Calculations on ordered LuTa₀.₅Nb₀.₅O₄ (C2, monoclinic) (SL with (m, n) = (1, 1)) with HSE06+BSE (remark: doubtful) yield a binding energy of the lowest direct exciton of 1.031 eV, an energy of the lowest bright exciton of 5.075 eV and a refractive index at 589 nm with excitons of 2.216.